[MACE-MPA-0 (machine-learned potential)] AlNiPdBa (space group #160): volume = 23.4 Å³/atom
[DFT (PBEsol)] AgNaS (space group #216) (remark: without LO-TO splitting): highest zone-center phonon = 242 cm-1